DFT results

Calculations on an AbC BcA-stacked parallel PtSe$_2$ bilayer (sites labeled bottom to top, uppercase for anions and lowercase for cations) with rev-vdW-DF2 with spin-orbit coupling (remark: not checked against measurements) yield a calculated energy band gap of 0.64 eV.

With HSE06-D3(BJ)//r2SCAN+rVV10 with a CCSD(T) cluster correction, we obtain for the etch step (*Ge)3GeCl + HF(g) → (*Ge)3GeF + HCl(g) (HF replacing Cl) on Ge(111), with one Cl on each top Ge atom (1.25 nm² cell) (remark: not checked against measurements) an energy of adsorption before reaction (negative = favourable) of -0.11 eV, an energy of the separated products relative to the separated reactants of 0.43 eV, a ΔE$_{rxn}$ from isolated reactants to adsorbed products (before desorption) of 0.21 eV and an energy required to desorb the volatile reaction product of 0.22 eV.